fcc Rh Σ3(112)[1-10] symmetrical tilt grain boundary with Zn solute, solute swapped for a Rh atom 3.6 Å from the plane of the boundary, one per 0.71 nm² of boundary area by DFT-r2SCAN (remark: this method missed its lab check) → segregation energy relative to a substitutional site in bulk Rh (negative = favorable segregation) -0.09 eV